{"formula": "isolated slab with 6 metal-atom layers built from bulk ferroelectric Pca21 HfO2 in the (100) orientation", "case": "c-axis polarization, 2 H2O added to each side of the slab, in-plane cell area 25 Å²", "xc": "LDA on r2SCAN+rVV10 geometries", "remark": "not checked against measurements; sensitive to the arrangement of H", "absolute vacuum-level difference between the two surfaces [eV]": 0.01}
{"formula": "freestanding (110)-oriented monoclinic ZrO2 (P21/c) thin film with a thickness of 8 cation layers", "case": "with 3 NH in place of 3 O per face in a 39 Å² surface unit cell", "xc": "r2SCAN on r2SCAN+rVV10 geometries", "remark": "not checked against measurements; sensitive to the arrangement of H", "absolute vacuum-level difference between the two surfaces [eV]": 0.00}
{"formula": "slab model of the tetragonal Hf0.5Zr0.5O2 (001) surface (P42/nmc, free-standing, 6 cation layers)", "case": "Miller indices referred to a 3.6 × 3.6 × 5.2 Å cell, alternating Hf and Zr planes, 2 HCl adsorbed per 26 Å² cell on each surface", "xc": "PBEsol on r2SCAN+rVV10 geometries", "remark": "not checked against measurements; sensitive to the arrangement of H", "absolute vacuum-level difference between the two surfaces [eV]": 0.00}